Formula & Symmetry & Case & Theory & E$_{vac}$ − E$_{CBM}$ [eV] & experimental value \\
\hline
monoclinic SiO$_{2}$(110) surface & Cc & O-terminated, with Si beneath, from the bulk band edges & r²SCAN & 2.25 & SiO2 (amorphous): electron affinity = 0.9 eV (300 K, approximate) \\